Formula, Symmetry, System, Functional, Remark, Result
bare m-HfO2(001) surface, -, "O atom (in C6H15O3Si; bonded to C and Si, and to Hf of the surface; O-C 1.45 Å, O-Si 1.63 Å, O-surface Hf 2.68 Å) of reacted Si(OEt)4 (split into C6H15O3Si (on Hf and O) and C2H5O (on Hf)), adsorbed at an areal density of 0.95/nm²", PBEsol ΔSCF on r2SCAN+rVV10 geometries, "not checked against measurements; the surface is metastable, as it has a lower form; other products may be lower", O 1s binding energy shift vs. O bound to C and Si in gaseous Si(OEt)4 1.15 eV
alpha-quartz SiO2, P3221, "B on Si's site next to interstitial K, charge +1, spin 1/2, about C1 symmetry, nucleus: Si with 4 O at 1.59 to 1.65 Å, 1.65 Å from the atom with the most spin", PBEsol on HSE06 geometries, the isotropic part lacks core polarization, A_iso(²⁹Si) 35.8 MHz; b(²⁹Si) (A∥ = a + 2b) -0.79 MHz